Simulation summary

Within DFT (r2SCAN), the recoil ejection of SiCl from the surface of Si(100)-(2×1):Cl with one Cl per dimer Si atom (kick 50° from the outward normal at a random open azimuth to the group SiCl as a whole, which has 3 Si-Si bonds to the surface and whose Si lies 1.94 Å below the highest atom, 1.18 nm² cell at 0 K) is found to have a mean d_Si-Si to the surface prior to the kick of 2.38 Å, a r(Si–Cl) within the group, before the kick of 2.06 Å and a sum of Bader charges over the group's atoms prior to recoil of -0.06 e.